{"formula": "underdense amorphous InGaZnO4 of density 5.53 g/cm³", "case": "In atom (bonded to 5 O; to 6 O without the defect; 3.39 Å from the defect) at interstitial H (charge -1; as a hydroxyl; nearest metals Ga at 2.3 Å, Ga at 2.4 Å, Ga at 3.0 Å, Ga at 3.0 Å and Ga at 3.1 Å)", "xc": "r²SCAN", "remark": "not checked against measurements; a learned potential made the glass; metals trap two of the electrons, and in HSE06 such forms are almost never as stable as charge +1; includes a lasting rearrangement of the glass; without the cell's charged background, about 0.2 eV higher per unit of positive charge; with the core hole its sign may differ", "initial-state In 1s binding-energy shift (relative to its element's mean in the defect-free film) [eV]": 0.10, "initial-state In 1s binding-energy shift (relative to the same atom without the defect) [eV]": 0.15}